NaCaAlF6 (P321), electrons by HSE06 with spin–orbit coupling => peak relaxation-time-normalized power factor at 300 K 3.2 ×10¹⁰ W/(m K² s), peak relaxation-time-normalized power factor at 600 K 9.1 ×10¹⁰ W/(m K² s), peak relaxation-time-normalized power factor at 900 K 17 ×10¹⁰ W/(m K² s)
YBr3 (R-3), holes by r²SCAN with spin–orbit coupling => peak relaxation-time-normalized power factor at 300 K 5.5 ×10¹⁰ W/(m K² s), peak relaxation-time-normalized power factor at 600 K 13 ×10¹⁰ W/(m K² s), peak relaxation-time-normalized power factor at 900 K 16 ×10¹⁰ W/(m K² s)
BaB$_{2}$Se$_{6}$ (Cmce, #64), p-type transport by HSE06 with spin–orbit coupling => (S²σ/τ)_max at T = 300 K subject to abs(S) ≥ 100 μV/K 4.0 ×10¹⁰ W/(m K² s)
Hg$_{3}$Te$_{2}$Br$_{2}$ (I2$_{1}$3, #199), CB electrons by r²SCAN with spin–orbit coupling => peak relaxation-time-normalized power factor at 300 K 8.6 ×10¹⁰ W/(m K² s), peak relaxation-time-normalized power factor at 600 K 24 ×10¹⁰ W/(m K² s), peak relaxation-time-normalized power factor at 900 K 44 ×10¹⁰ W/(m K² s)
RbYTe2 (P63/mmc), holes by r²SCAN with spin–orbit coupling => peak relaxation-time-normalized power factor at 300 K 5.7 ×10¹⁰ W/(m K² s), peak relaxation-time-normalized power factor at 600 K 11 ×10¹⁰ W/(m K² s), peak relaxation-time-normalized power factor at 900 K 17 ×10¹⁰ W/(m K² s)
pseudowollastonite-type BaGeO$_{3}$, CB electrons by HSE06 with spin–orbit coupling => peak relaxation-time-normalized power factor at 300 K 2.8 ×10¹⁰ W/(m K² s), peak relaxation-time-normalized power factor at 600 K 7.7 ×10¹⁰ W/(m K² s), peak relaxation-time-normalized power factor at 900 K 14 ×10¹⁰ W/(m K² s)
CsOH (Pnma, #62), p-type transport by r²SCAN with spin–orbit coupling => peak relaxation-time-normalized power factor at 300 K 33 ×10¹⁰ W/(m K² s), peak relaxation-time-normalized power factor at 600 K 42 ×10¹⁰ W/(m K² s), peak relaxation-time-normalized power factor at 900 K 41 ×10¹⁰ W/(m K² s)
ZnAlAsSe (R3m, #160), p-type transport by HSE06 with spin–orbit coupling => (S²σ/τ)_max at T = 300 K subject to abs(S) ≥ 100 μV/K 6.4 ×10¹⁰ W/(m K² s), (S²σ/τ)_max at T = 600 K subject to abs(S) ≥ 100 μV/K 25 ×10¹⁰ W/(m K² s)
LuAsSe (Pnma, #62), p-type transport by r²SCAN with spin–orbit coupling (remark: The undoped crystal's own electrons and holes change the coefficient by 10 μV/K or more up to 10¹⁹ per cm³ at 300 K, up to 10²⁰ at 600 K and up to 10²⁰ at 900 K, and the second set's often at heavier doping and lower temperature too. Those values, of which some even have their sign reversed, hang on the gap, and on giving electrons and holes the same relaxation time. r2SCAN usually makes a gap too narrow) => peak relaxation-time-normalized power factor at 300 K 11 ×10¹⁰ W/(m K² s), peak relaxation-time-normalized power factor at 600 K 36 ×10¹⁰ W/(m K² s), peak relaxation-time-normalized power factor at 900 K 59 ×10¹⁰ W/(m K² s)
CaLaBiTe (R3m, #160), p-type transport by HSE06 with spin–orbit coupling => peak relaxation-time-normalized power factor at 300 K 3.1 ×10¹⁰ W/(m K² s), peak relaxation-time-normalized power factor at 600 K 10 ×10¹⁰ W/(m K² s), peak relaxation-time-normalized power factor at 900 K 18 ×10¹⁰ W/(m K² s)
BaY$_{2}$ZnO$_{5}$ (Pnma, #62), p-type transport by r²SCAN with spin–orbit coupling => peak relaxation-time-normalized power factor at 300 K 12 ×10¹⁰ W/(m K² s), peak relaxation-time-normalized power factor at 600 K 24 ×10¹⁰ W/(m K² s), peak relaxation-time-normalized power factor at 900 K 31 ×10¹⁰ W/(m K² s)
stannite Cu2CdSiTe4 (I-42m), holes by r²SCAN with spin–orbit coupling (remark: The undoped crystal's own electrons and holes change the coefficient by 10 μV/K or more up to 10¹⁸ per cm³ at 600 K and up to 10¹⁹ at 900 K, and the second set's often at heavier doping and lower temperature too. Those values hang on the gap, and on giving electrons and holes the same relaxation time. r2SCAN usually makes a gap too narrow. HSE06 gives these bands a gap of 1.10 eV) => peak relaxation-time-normalized power factor at 300 K 5.2 ×10¹⁰ W/(m K² s), peak relaxation-time-normalized power factor at 600 K 19 ×10¹⁰ W/(m K² s), peak relaxation-time-normalized power factor at 900 K 39 ×10¹⁰ W/(m K² s)
Ca2Sn3O8 (C2/m), electrons by HSE06 with spin–orbit coupling => peak relaxation-time-normalized power factor at 300 K 2.6 ×10¹⁰ W/(m K² s), peak relaxation-time-normalized power factor at 600 K 7.1 ×10¹⁰ W/(m K² s), peak relaxation-time-normalized power factor at 900 K 13 ×10¹⁰ W/(m K² s)
Sr$_{3}$Al$_{3}$N$_{5}$ (P$\bar{1}$, #2), p-type transport by HSE06 with spin–orbit coupling => peak relaxation-time-normalized power factor at 300 K 12 ×10¹⁰ W/(m K² s), peak relaxation-time-normalized power factor at 600 K 14 ×10¹⁰ W/(m K² s), peak relaxation-time-normalized power factor at 900 K 14 ×10¹⁰ W/(m K² s)
Li$_{5}$TaO$_{5}$ (C2/m, #12), p-type transport by r²SCAN with spin–orbit coupling => peak relaxation-time-normalized power factor at 300 K 33 ×10¹⁰ W/(m K² s), peak relaxation-time-normalized power factor at 600 K 54 ×10¹⁰ W/(m K² s), peak relaxation-time-normalized power factor at 900 K 62 ×10¹⁰ W/(m K² s)
RbH$_{2}$PO$_{2}$ (Pnma, #62), CB electrons by r²SCAN with spin–orbit coupling => peak relaxation-time-normalized power factor at 300 K 12 ×10¹⁰ W/(m K² s), peak relaxation-time-normalized power factor at 600 K 28 ×10¹⁰ W/(m K² s), peak relaxation-time-normalized power factor at 900 K 46 ×10¹⁰ W/(m K² s)